Computed values

RuCu2Ag (F-43m) was studied in TM, where its net magnetic moment equals 0.38 μB per atom.
cubic CoMoNbTi (F-43m, No. 216) was studied in SCAN, where its net magnetic moment equals 0.16 μB per atom.
Within HSE, tetragonal ZrGd3O (P-4m2, No. 115) (-4.5% uniaxial strain along [001], other dimensions held) is found to have a net magnetic moment of 0.00 μB per atom.
tetragonal Mn2BaSb2 (I4/mmm, No. 139) (+2% uniaxial strain along [100]) was studied in HSE (remark: not the ground state), where its net magnetic moment equals 1.97 μB per atom.
Within GGA-PBEsol, L12 Ni3Cr (-2% uniaxial strain along [001]) is found to have a net magnetic moment of 0.54 μB per atom.
Within AM05, orthorhombic Co2V (Immm, No. 71) (on the lattice of WCo2) is found to have a net magnetic moment of 0.52 μB per atom.
Within GGA-PBEsol, orthorhombic MnCr5 (Cmmm, No. 65) is found to have a net magnetic moment of 0.03 μB per atom.
Within EV93, PrFeSi (P4/nmm) is found to have a net magnetic moment of 0.00 μB per atom.